Simulation summary

AgIn$_{5}$Hf$_{2}$(BO$_{3}$)$_{8}$ (No. 148)
functional: DFT-r2SCAN
bulk modulus: 141 GPa

Cd$_{3}$I$_{5}$ (No. 12)
functional: r2SCAN+rVV10
bulk modulus: 16 GPa

Tm$_{2}$InSi$_{2}$ (No. 127)
functional: DFT-r2SCAN
bulk modulus: 85 GPa

CaGe$_{2}$As$_{2}$ (No. 166)
functional: r2SCAN+rVV10
bulk modulus: 56 GPa

La$_{8}$RuTa$_{7}$O$_{31}$N (No. 1)
functional: DFT-r2SCAN
bulk modulus: 133 GPa

Li$_{8}$Sr$_{2}$Al$_{2}$Sb$_{2}$Se$_{5}$ (No. 166)
functional: DFT-r2SCAN
bulk modulus: 40 GPa

Ni$_{5}$Ag$_{3}$ZnIn$_{9}$Sn$_{2}$ (No. 156)
functional: DFT-r2SCAN
bulk modulus: 92 GPa

Ba$_{3}$PtZrS$_{6}$ (No. 15)
functional: DFT-r2SCAN
bulk modulus: 48 GPa

MnInO(BO$_{3}$) (No. 62)
functional: r2SCAN+U
bulk modulus: 141 GPa

EuAg7GaSn3Te4Se8 (P1)
functional: r2SCAN+rVV10
bulk modulus: 35 GPa

Ag$_{5}$CuV$_{2}$O$_{8}$ (No. 1)
functional: DFT-r2SCAN
bulk modulus: 71 GPa

PtGe$_{2}$O$_{6}$ (No. 14)
functional: DFT-r2SCAN
bulk modulus: 244 GPa

BiCoTeO6 (P-31c)
functional: DFT-r2SCAN
bulk modulus: 160 GPa

Sc$_{8}$Zr$_{7}$N$_{6}$ (No. 166)
functional: DFT-r2SCAN
bulk modulus: 119 GPa

TaNb$_{2}$Sn (No. 129)
functional: DFT-r2SCAN
bulk modulus: 155 GPa

NbNi$_{8}$ (No. 139)
functional: DFT-r2SCAN
bulk modulus: 223 GPa

Co16Ir3 (P-3m1)
functional: DFT-r2SCAN
bulk modulus: 231 GPa

MnP-type PdSi (Pnma)
functional: r2SCAN+rVV10
bulk modulus: 169 GPa

Hg2Nb2O7 (Fd-3m)
functional: r2SCAN+rVV10
bulk modulus: 172 GPa

CaYNiTaO$_{6}$ (No. 7)
functional: r2SCAN+U
bulk modulus: 172 GPa

Na2Lu4Si8PN17 (P1)
functional: DFT-r2SCAN
bulk modulus: 182 GPa

Ag$_{3}$Sb (No. 194)
functional: DFT-PBEsol
bulk modulus: 100 GPa

LiRh$_{2}$O$_{4}$ (No. 10)
functional: DFT-r2SCAN
bulk modulus: 89 GPa

Cu$_{4}$GeO$_{6}$ (No. 5)
functional: r2SCAN+U+rVV10
bulk modulus: 47 GPa

NaNiPtSi$_{3}$ (No. 164)
functional: r2SCAN+rVV10
bulk modulus: 53 GPa

KNaBaCu4O8 (Fmm2)
functional: r2SCAN+U
bulk modulus: 65 GPa

Al$_{3}$VO$_{6}$ (No. 15)
functional: r2SCAN+U
bulk modulus: 205 GPa

Ir$_{3}$Pd$_{13}$Sb$_{16}$ (No. 164)
functional: DFT-r2SCAN
bulk modulus: 122 GPa

HfTi$_{2}$O$_{6}$ (No. 60)
functional: r2SCAN+U
bulk modulus: 155 GPa

TaTcC$_{2}$ (No. 44)
functional: DFT-r2SCAN
bulk modulus: 345 GPa

Hf$_{3}$B$_{4}$N (No. 194)
functional: DFT-r2SCAN
bulk modulus: 262 GPa

EuInCl$_{3}$ (No. 63)
functional: r2SCAN+rVV10
bulk modulus: 24 GPa